Calculated properties

Q: What does r2SCAN+rVV10 give for the reaction NH3(g) → NH2* + H* (dissociative adsorption; NH2 goes to the Al atom and H to the N atom) at two bonded surface atoms (bare Al and bare N) on clean AlN(11-20) (1.07 nm² cell)?
A: The ZPE contribution to the surface reaction barrier E_a, referenced to the adsorbed reactant is -0.16 eV, the ΔZPE of the transition state relative to the separated reactants is -0.03 eV, the ZPE shift of the initial-state adsorption energy (before reaction) is 0.13 eV and the ΔE_ZPE of the product state, referenced to the separated reactants is 0.05 eV.